Q: What does r2SCAN+rVV10 give for the etch step (*O)3SiF + HF(g) + H2O(g) → (*O)2SiF2 + *OH + H2O(g) (HF breaking the Si-O back bond, with H2O as the proton's relay) on α-quartz SiO2(10-10) with 7.6 vicinal silanols per nm² (simulation cell with a 1.31 nm² cross-section parallel to the surface) (remark: the reference surface relaxed to a lower form)?
A: The QTAIM charge of the reacting Si atom in the transition state is 3.38 e and the QTAIM charge of the reacting F atom in the transition state is -0.82 e.